DFT results

compound & symmetry & method & result & observed \\
\hline
KPtTlH6 & F-43m & HSE & calculated smallest valence-to-conduction band separation at the same k-point 3.42 eV & - \\
sodium hexafluorophosphate & R-3m & HSE & calculated smallest valence-to-conduction band separation at the same k-point 9.48 eV; crystal density 2.84 g/cm^3; E_hull (compound itself excluded from the hull) 44 meV per atom & NaPF6 (cubic, Fm-3m): density = 2.505 g/cm³ \\
CdS & P63/mmc & GGA-PBE & calculated smallest valence-to-conduction band separation at the same k-point 0.55 eV & CdS (wurtzite, P63mc): band gap = 2.42 eV (at Γ) \\
TlGa2ClF6 & Pc & HSE & calculated smallest valence-to-conduction band separation at the same k-point 5.07 eV & - \\